{"formula": "SrPt2As2 (strontium platinum arsenide)", "sg": "P21/c", "case": "(010) surface, 4.5 Å film", "xc": "HSE06", "work function φ [eV]": 3.49}
{"formula": "intermetallic VRh", "sg": "P4/mmm", "case": "(110) surface, 9.5 Å film", "xc": "r2SCAN", "work function φ [eV]": 4.54}
{"formula": "intermetallic V5Al4", "sg": "I4/mmm", "case": "(110) surface, 6.1 Å film", "xc": "PBEsol", "work function φ [eV]": 4.62}
{"formula": "Ti3AgS6 (titanium silver sulfide)", "sg": "R-3", "case": "(11-20) surface, 11.7 Å film", "xc": "BEEF-vdW", "work function φ [eV]": 5.64}